r²SCAN+U predicts that Ga$_2$MnSrO$_6$ (space group Pnma, No. 62) (remark: the magnetic order is undecided) has a maximum local magnetic moment of 2.66 μB, a spontaneous magnetization of 0.27 T and a FM stabilisation energy against the most favourable competing order of 0.0 meV per magnetic atom. PBEsol gives Zr2Mn3Si (space group P63/mmc) (remark: the magnetic order is undecided) a maximum local magnetic moment of 0.72 μB, a spontaneous magnetization of 0.00 T, an absolute value of the spin polarization at E$_F$ of 0.00 % and a FM stabilisation energy against the most favourable competing order of -1 meV per magnetic atom. r²SCAN+U gives CoK$_2$O$_3$ (space group Cmcm, No. 63) a maximum local magnetic moment of 2.85 μB, a spontaneous magnetization of 0.00 T and a FM stabilisation energy against the most favourable competing order of -327 meV per magnetic atom. r²SCAN+rVV10 gives WIr$_2$O$_7$ (space group P$\bar{1}$, No. 2) (remark: the magnetic order is undecided) a maximum local magnetic moment of 0.25 μB, a spontaneous magnetization of 0.09 T, an absolute value of the spin polarization at E$_F$ of 30 % and a FM stabilisation energy against the most favourable competing order of 0.0 meV per magnetic atom. r2SCAN gives V$_2$SrO$_4$Se$_2$ (space group P1, No. 1) (remark: the magnetic order is undecided) a maximum local magnetic moment of 1.19 μB, a spontaneous magnetization of 0.24 T and a FM stabilisation energy against the most favourable competing order of 0.0 meV per magnetic atom. r²SCAN+U+rVV10 gives VSn$_2$O$_5$ (space group P2$_1$/c, No. 14) a maximum local magnetic moment of 1.46 μB, a spontaneous magnetization of 0.00 T and a FM stabilisation energy against the most favourable competing order of -15 meV per magnetic atom. r2SCAN gives Al$_5$Mn$_2$ (space group P6$_3$/mmc, No. 194) a maximum local magnetic moment of 2.51 μB, a spontaneous magnetization of 0.00 T, an absolute value of the spin polarization at E$_F$ of 0.00 % and a FM stabilisation energy against the most favourable competing order of -34 meV per magnetic atom. PBEsol predicts that NbMn2 (space group P63/mmc) (remark: the magnetic order is undecided) has a maximum local magnetic moment of 0.32 μB, a spontaneous magnetization of 0.00 T, an absolute value of the spin polarization at E$_F$ of 0.00 % and a FM stabilisation energy against the most favourable competing order of 0.0 meV per magnetic atom.